Simulation summary

Calculations on vacancy-compensated La-doped Pca2₁ HfO<sub>2</sub>, La on 12.5% of cation sites and vacancies on 3.12% of O sites ((111) film with ε<sub>xx</sub> = ε<sub>yy</sub> = 0% in the film plane, one quasirandom Hf<sub>28</sub>La<sub>4</sub>O<sub>62</sub> supercell, monodomain, index 1 for the long axis, index 3 for the polarization direction relative to fluorite) with LDA (remark: not checked against measurements; the polar phase is strongly distorted) yield a piezoelectric constant e<sub>33</sub> of -0.22 C m⁻², a piezoelectric constant e<sub>31</sub> of -0.42 C m⁻², a piezoelectric constant e<sub>32</sub> of -0.92 C m⁻², a piezoelectric constant e<sub>15</sub> of 0.25 C m⁻² and a piezoelectric constant e<sub>24</sub> of 0.77 C m⁻². Calculations on HfO<sub>2</sub> in the polar orthorhombic Pca2_1 structure with Zr replacing 25% of the cations, the dopants filling adjacent (001) cation planes of the polar phase in turn (zero external stress, Hf<sub>24</sub>Zr<sub>8</sub>O<sub>64</sub> periodic cell, one domain, index 1 for the long axis and 3 for the polar axis, pointing along P relative to fluorite) with r2SCAN (remark: not checked against measurements) yield a piezoelectric constant e<sub>33</sub> of -1.32 C m⁻², a piezoelectric constant e<sub>31</sub> of -1.84 C m⁻², a piezoelectric constant e<sub>32</sub> of -1.54 C m⁻², a piezoelectric constant e<sub>15</sub> of -0.29 C m⁻² and a piezoelectric constant e<sub>24</sub> of 0.66 C m⁻². With r2SCAN, we obtain for vacancy-compensated Lu-doped Pca2₁ ZrO<sub>2</sub>, Lu on 6.25% of cation sites and vacancies on 1.56% of O sites ((111) film with ε<sub>xx</sub> = ε<sub>yy</sub> = 0% in the film plane, one quasirandom Zr<sub>30</sub>Lu<sub>2</sub>O<sub>63</sub> supercell, monodomain, index 1 for the long axis, index 3 for the polarization direction relative to fluorite) (remark: not checked against measurements) a piezoelectric constant e<sub>33</sub> of -1.17 C m⁻², a piezoelectric constant e<sub>31</sub> of -1.48 C m⁻², a piezoelectric constant e<sub>32</sub> of -1.66 C m⁻², a piezoelectric constant e<sub>15</sub> of -0.22 C m⁻² and a piezoelectric constant e<sub>24</sub> of 0.72 C m⁻². Calculations on wurtzite GaN with Sb on 25% of the cation sites (stress-free, one quasi-random Ga36Sb12N48 cell, single domain) with r2SCAN+rVV10 (remark: not checked against measurements; functionals disagree widely) yield a piezoelectric constant e<sub>33</sub> of -0.31 C m⁻². With r2SCAN+rVV10, we obtain for wurtzite GaN co-doped with Zn (25% of cation sites) and W (8.33% of cation sites) (zero external stress, random alloy modelled by one Ga<sub>32</sub>Zn<sub>12</sub>W<sub>4</sub>N<sub>48</sub> SQS, no domain walls) (remark: not checked against measurements; the gap is narrow, which makes responses unsure) a piezoelectric constant e<sub>33</sub> of 0.75 C m⁻², a piezoelectric constant e<sub>31</sub> of -0.29 C m⁻², a piezoelectric constant e<sub>15</sub> of -0.23 C m⁻² and an e<sub>31</sub>,f of -0.52 C m⁻². Calculations on wz-GaN with a cation-site In concentration of 33.3% ((0001) monodomain film, in-plane biaxial strain 0%, a single quasi-random Ga<sub>32</sub>In<sub>16</sub>N<sub>48</sub> configuration) with LDA (remark: not checked against measurements) yield a piezoelectric constant e<sub>33</sub> of 0.98 C m⁻², a piezoelectric constant e<sub>31</sub> of -0.53 C m⁻², a piezoelectric constant e<sub>15</sub> of -0.37 C m⁻² and an e<sub>31</sub>,f of -0.83 C m⁻². Calculations on vacancy-compensated Sc-doped Pca2₁ HfO<sub>2</sub>, Sc on 6.25% of cation sites and vacancies on 1.56% of O sites ((111) film with ε<sub>xx</sub> = ε<sub>yy</sub> = -3% in the film plane, one quasirandom Hf<sub>30</sub>Sc<sub>2</sub>O<sub>63</sub> supercell, monodomain, index 1 for the long axis, index 3 for the polarization direction relative to fluorite) with r2SCAN (remark: not checked against measurements) yield a piezoelectric constant e<sub>33</sub> of -1.58 C m⁻², a piezoelectric constant e<sub>31</sub> of -0.93 C m⁻², a piezoelectric constant e<sub>32</sub> of -1.48 C m⁻², a piezoelectric constant e<sub>15</sub> of -0.09 C m⁻² and a piezoelectric constant e<sub>24</sub> of 0.72 C m⁻². Calculations on ZrO<sub>2</sub>:Ce (Pca2₁, Ce on 6.25% of cation sites) ((111) film with ε<sub>xx</sub> = ε<sub>yy</sub> = +2% in the film plane, one quasirandom Zr<sub>30</sub>Ce<sub>2</sub>O<sub>64</sub> supercell, monodomain, index 1 for the long axis, index 3 for the polarization direction relative to fluorite) with LDA (remark: not checked against measurements) yield a piezoelectric constant e<sub>33</sub> of -1.65 C m⁻², a piezoelectric constant e<sub>31</sub> of -1.63 C m⁻², a piezoelectric constant e<sub>32</sub> of -1.81 C m⁻², a piezoelectric constant e<sub>15</sub> of -0.21 C m⁻² and a piezoelectric constant e<sub>24</sub> of 0.84 C m⁻². With r2SCAN+rVV10, we obtain for o-ZrO<sub>2</sub>:Si (Pca2₁, 6.25% of cations) with the dopants filling successive neighbouring cation planes stacked along [010] (zero external stress, Zr<sub>30</sub>Si<sub>2</sub>O<sub>64</sub> periodic cell, one domain, index 1 for the long axis and 3 for the polar axis, pointing along P relative to fluorite) (remark: not checked against measurements) a piezoelectric constant e<sub>33</sub> of -2.17 C m⁻², a piezoelectric constant e<sub>31</sub> of -1.63 C m⁻², a piezoelectric constant e<sub>32</sub> of -1.71 C m⁻², a piezoelectric constant e<sub>15</sub> of -0.24 C m⁻² and a piezoelectric constant e<sub>24</sub> of 1.03 C m⁻². Calculations on wurtzite-type Al<sub>0.75</sub>Sc<sub>0.25</sub>N substituted with zinc on 6.25% of the cation sites and compensating nitrogen vacancies on 2.08% of the nitrogen sites (zero external stress, random alloy modelled by one Al<sub>33</sub>Sc<sub>12</sub>Zn<sub>3</sub>N<sub>47</sub> SQS, no domain walls) with r2SCAN+rVV10 (remark: not checked against measurements) yield a piezoelectric constant e<sub>33</sub> of 2.03 C m⁻², a piezoelectric constant e<sub>31</sub> of -0.63 C m⁻², a piezoelectric constant e<sub>15</sub> of -0.29 C m⁻² and an e<sub>31</sub>,f of -1.65 C m⁻². With HSE06, we obtain for vacancy-compensated Ca-doped Pca2₁ ZrO<sub>2</sub>, Ca on 9.38% of cation sites and vacancies on 4.69% of O sites (unstressed, one Zr<sub>29</sub>Ca<sub>3</sub>O<sub>61</sub> special quasi-random structure, single-domain, long axis labelled 1, positive 3 along the polarization relative to the fluorite parent phase) (remark: not checked against measurements; the polar phase is strongly distorted; functionals disagree widely) a piezoelectric constant e<sub>33</sub> of 3.40 C m⁻². With LDA, we obtain for wurtzite AlN co-doped with Be (4.17% of cation sites) and Si (4.17% of cation sites) (zero external stress, random alloy modelled by one Al<sub>44</sub>Be<sub>2</sub>Si<sub>2</sub>N<sub>48</sub> SQS, no domain walls) (remark: not checked against measurements) a piezoelectric constant e<sub>33</sub> of 1.61 C m⁻², a piezoelectric constant e<sub>31</sub> of -0.64 C m⁻², a piezoelectric constant e<sub>15</sub> of -0.33 C m⁻² and an e<sub>31</sub>,f of -1.12 C m⁻². Calculations on Pca2₁ Hf<sub>0.25</sub>Zr<sub>0.75</sub>O<sub>2</sub> with an uncompensated oxygen-vacancy concentration of 4.69% of the O sublattice (unstressed, one Zr<sub>24</sub>Hf<sub>8</sub>O<sub>61</sub> special quasi-random structure, single-domain, long axis labelled 1, positive 3 along the polarization relative to the fluorite parent phase) with HSE06 (remark: not checked against measurements) yield a piezoelectric constant e<sub>33</sub> of -1.82 C m⁻², a piezoelectric constant e<sub>31</sub> of -1.65 C m⁻², a piezoelectric constant e<sub>32</sub> of -1.60 C m⁻², a piezoelectric constant e<sub>15</sub> of -0.26 C m⁻² and a piezoelectric constant e<sub>24</sub> of 0.61 C m⁻². With LDA, we obtain for the polar Pca2₁ phase of HfO<sub>2</sub> with 12.5 cat.% Al and compensating vacancies on 3.12% of O sites, the Al filling adjacent cation planes perpendicular to b in turn (zero external stress, Hf<sub>28</sub>Al<sub>4</sub>O<sub>62</sub> periodic cell, one domain, index 1 for the long axis and 3 for the polar axis, pointing along P relative to fluorite) (remark: not checked against measurements) a piezoelectric constant e<sub>33</sub> of -1.47 C m⁻², a piezoelectric constant e<sub>31</sub> of -1.08 C m⁻², a piezoelectric constant e<sub>32</sub> of -1.18 C m⁻², a piezoelectric constant e<sub>15</sub> of -0.17 C m⁻² and a piezoelectric constant e<sub>24</sub> of 0.54 C m⁻². With r2SCAN+rVV10, we obtain for polar orthorhombic (Pca21) HfO2 with N on 3.12% of the anion sites and compensating vacancies on 1.56% of the O sites ((111) film at 0% biaxial strain, Hf32O61N2 cell, single domain, axis 1 the long one and 3 along the polarization as counted from fluorite) (remark: not checked against measurements) a piezoelectric constant e<sub>33</sub> of -1.13 C m⁻², a piezoelectric constant e<sub>31</sub> of -1.40 C m⁻², a piezoelectric constant e<sub>32</sub> of -1.30 C m⁻², a piezoelectric constant e<sub>15</sub> of -0.19 C m⁻² and a piezoelectric constant e<sub>24</sub> of 0.60 C m⁻². With r2SCAN, we obtain for wurtzite ZnO with Be on 25% of the cation sites ((0001) film at +1% biaxial strain, one quasi-random Zn36Be12O48 cell, single domain) (remark: not checked against measurements) a piezoelectric constant e<sub>33</sub> of 1.25 C m⁻², a piezoelectric constant e<sub>31</sub> of -0.47 C m⁻², a piezoelectric constant e<sub>15</sub> of -0.35 C m⁻² and an e<sub>31</sub>,f of -1.05 C m⁻². Calculations on wz-AlN with a cation-site Lu concentration of 33.3% ((0001) monodomain film, in-plane biaxial strain -2%, a single quasi-random Al<sub>32</sub>Lu<sub>16</sub>N<sub>48</sub> configuration) with PBEsol (remark: not checked against measurements) yield a piezoelectric constant e<sub>33</sub> of 1.64 C m⁻², a piezoelectric constant e<sub>31</sub> of -0.74 C m⁻², a piezoelectric constant e<sub>15</sub> of -0.47 C m⁻² and an e<sub>31</sub>,f of -1.59 C m⁻². Calculations on wz-GaN with a cation-site La concentration of 33.3% ((0001) monodomain film, in-plane biaxial strain +2%, a single quasi-random Ga<sub>32</sub>La<sub>16</sub>N<sub>48</sub> configuration) with r2SCAN (remark: not checked against measurements; functionals disagree widely) yield a piezoelectric constant e<sub>33</sub> of 1.06 C m⁻². Calculations on wurtzite Ga0.75Sc0.25N with Y on 8.33% of the cation sites (stress-free, one quasi-random Ga32Sc12Y4N48 cell, single domain) with r2SCAN (remark: not checked against measurements) yield a piezoelectric constant e<sub>33</sub> of 1.84 C m⁻², a piezoelectric constant e<sub>31</sub> of -0.54 C m⁻², a piezoelectric constant e<sub>15</sub> of -0.27 C m⁻² and an e<sub>31</sub>,f of -1.49 C m⁻². With HSE06, we obtain for wurtzite AlN with Sr on 4.17% of the cation sites and Sn on 4.17% of the cation sites (stress-free, one quasi-random Al44Sr2Sn2N48 cell, single domain) (remark: not checked against measurements) a piezoelectric constant e<sub>33</sub> of 1.55 C m⁻², a piezoelectric constant e<sub>31</sub> of -0.56 C m⁻², a piezoelectric constant e<sub>15</sub> of -0.37 C m⁻² and an e<sub>31</sub>,f of -1.06 C m⁻². Calculations on Pca21-phase Hf<sub>0.5</sub>Zr<sub>0.5</sub>O<sub>2</sub> doped with 6.25% Y and 3.12% Ge (cation-site basis) and containing 1.56% compensating O vacancies (O-site basis) (unstressed, one Zr<sub>15</sub>Hf<sub>14</sub>Y<sub>2</sub>GeO<sub>63</sub> special quasi-random structure, single-domain, long axis labelled 1, positive 3 along the polarization relative to the fluorite parent phase) with r2SCAN (remark: not checked against measurements; functionals disagree widely) yield a piezoelectric constant e<sub>33</sub> of -0.91 C m⁻². With r2SCAN+rVV10, we obtain for wurtzite GaN co-doped with Zn (4.17% of cation sites) and Ti (4.17% of cation sites) (zero external stress, random alloy modelled by one Ga<sub>44</sub>Zn<sub>2</sub>Ti<sub>2</sub>N<sub>48</sub> SQS, no domain walls) (remark: not checked against measurements) a piezoelectric constant e<sub>33</sub> of 0.81 C m⁻², a piezoelectric constant e<sub>31</sub> of -0.42 C m⁻², a piezoelectric constant e<sub>15</sub> of -0.28 C m⁻² and an e<sub>31</sub>,f of -0.64 C m⁻². Calculations on Pca21-phase ZrO<sub>2</sub> doped with 6.25% Y and 3.12% Si (cation-site basis) and containing 1.56% compensating O vacancies (O-site basis) (unstressed, one Zr<sub>29</sub>Y<sub>2</sub>SiO<sub>63</sub> special quasi-random structure, single-domain, long axis labelled 1, positive 3 along the polarization relative to the fluorite parent phase) with LDA (remark: not checked against measurements; functionals disagree widely) yield a piezoelectric constant e<sub>33</sub> of -0.96 C m⁻². With PBEsol, we obtain for wurtzite Al0.75Sc0.25N with Lu on 2.08% of the cation sites (stress-free, one quasi-random Al35Sc12LuN48 cell, single domain) (remark: not checked against measurements) a piezoelectric constant e<sub>33</sub> of 2.36 C m⁻², a piezoelectric constant e<sub>31</sub> of -0.73 C m⁻², a piezoelectric constant e<sub>15</sub> of -0.29 C m⁻² and an e<sub>31</sub>,f of -2.10 C m⁻². With PBEsol, we obtain for wurtzite GaN co-doped with Mg (8.33% of cation sites) and Ge (8.33% of cation sites) (zero external stress, random alloy modelled by one Ga<sub>40</sub>Mg<sub>4</sub>Ge<sub>4</sub>N<sub>48</sub> SQS, no domain walls) (remark: not checked against measurements) a piezoelectric constant e<sub>33</sub> of 0.79 C m⁻², a piezoelectric constant e<sub>31</sub> of -0.43 C m⁻², a piezoelectric constant e<sub>15</sub> of -0.30 C m⁻² and an e<sub>31</sub>,f of -0.64 C m⁻². With LDA, we obtain for wurtzite AlN co-doped with Mg (16.7% of cation sites) and Ti (16.7% of cation sites) ((0001) monodomain film, in-plane biaxial strain +3%, a single quasi-random Al<sub>32</sub>Mg<sub>8</sub>Ti<sub>8</sub>N<sub>48</sub> configuration) (remark: not checked against measurements; functionals disagree widely) a piezoelectric constant e<sub>33</sub> of 3.67 C m⁻². With PBEsol, we obtain for wurtzite AlN co-doped with Ca (8.33% of cation sites) and Ti (8.33% of cation sites) (zero external stress, random alloy modelled by one Al<sub>40</sub>Ca<sub>4</sub>Ti<sub>4</sub>N<sub>48</sub> SQS, no domain walls) (remark: not checked against measurements) a piezoelectric constant e<sub>33</sub> of 1.78 C m⁻², a piezoelectric constant e<sub>31</sub> of -0.59 C m⁻², a piezoelectric constant e<sub>15</sub> of -0.34 C m⁻² and an e<sub>31</sub>,f of -1.35 C m⁻². With r2SCAN+rVV10, we obtain for Pca21-phase Hf<sub>0.5</sub>Zr<sub>0.5</sub>O<sub>2</sub> doped with 6.25% Gd and 6.25% Ga (cation-site basis) and containing 3.12% compensating O vacancies (O-site basis) (unstressed, one Hf<sub>14</sub>Zr<sub>14</sub>Gd<sub>2</sub>Ga<sub>2</sub>O<sub>62</sub> special quasi-random structure, single-domain, long axis labelled 1, positive 3 along the polarization relative to the fluorite parent phase) (remark: not checked against measurements) a piezoelectric constant e<sub>33</sub> of -1.55 C m⁻², a piezoelectric constant e<sub>31</sub> of -0.91 C m⁻², a piezoelectric constant e<sub>32</sub> of -1.41 C m⁻², a piezoelectric constant e<sub>15</sub> of 0.00 C m⁻² and a piezoelectric constant e<sub>24</sub> of 0.68 C m⁻². Calculations on vacancy-compensated Al-doped Pca2₁ HfO<sub>2</sub>, Al on 6.25% of cation sites and vacancies on 1.56% of O sites ((111) film with ε<sub>xx</sub> = ε<sub>yy</sub> = 0% in the film plane, one quasirandom Hf<sub>30</sub>Al<sub>2</sub>O<sub>63</sub> supercell, monodomain, index 1 for the long axis, index 3 for the polarization direction relative to fluorite) with r2SCAN+rVV10 (remark: not checked against measurements) yield a piezoelectric constant e<sub>33</sub> of -1.55 C m⁻², a piezoelectric constant e<sub>31</sub> of -1.99 C m⁻², a piezoelectric constant e<sub>32</sub> of -1.67 C m⁻², a piezoelectric constant e<sub>15</sub> of -0.39 C m⁻² and a piezoelectric constant e<sub>24</sub> of 0.82 C m⁻². With r2SCAN, we obtain for wurtzite AlN co-doped with Zn (16.7% of cation sites) and Hf (16.7% of cation sites) ((0001) monodomain film, in-plane biaxial strain +3%, a single quasi-random Al<sub>32</sub>Zn<sub>8</sub>Hf<sub>8</sub>N<sub>48</sub> configuration) (remark: not checked against measurements) a piezoelectric constant e<sub>33</sub> of 2.95 C m⁻², a piezoelectric constant e<sub>31</sub> of -0.44 C m⁻², a piezoelectric constant e<sub>15</sub> of -0.09 C m⁻² and an e<sub>31</sub>,f of -2.14 C m⁻². With LDA, we obtain for wurtzite GaN with Zn on 8.33% of the cation sites and Zr on 8.33% of the cation sites ((0001) film at -2% biaxial strain, one quasi-random Ga40Zn4Zr4N48 cell, single domain) (remark: not checked against measurements) a piezoelectric constant e<sub>33</sub> of 0.90 C m⁻², a piezoelectric constant e<sub>31</sub> of -0.71 C m⁻², a piezoelectric constant e<sub>15</sub> of -0.43 C m⁻² and an e<sub>31</sub>,f of -1.00 C m⁻². With r2SCAN+rVV10, we obtain for vacancy-compensated Ca-doped Pca2₁ Hf<sub>0.5</sub>Zr<sub>0.5</sub>O<sub>2</sub>, Ca on 6.25% of cation sites and vacancies on 3.12% of O sites ((111) film with ε<sub>xx</sub> = ε<sub>yy</sub> = 0% in the film plane, one quasirandom Hf<sub>15</sub>Zr<sub>15</sub>Ca<sub>2</sub>O<sub>62</sub> supercell, monodomain, index 1 for the long axis, index 3 for the polarization direction relative to fluorite) (remark: not checked against measurements) a piezoelectric constant e<sub>33</sub> of -1.16 C m⁻², a piezoelectric constant e<sub>31</sub> of -0.87 C m⁻², a piezoelectric constant e<sub>32</sub> of -1.54 C m⁻², a piezoelectric constant e<sub>15</sub> of -0.13 C m⁻² and a piezoelectric constant e<sub>24</sub> of 0.61 C m⁻².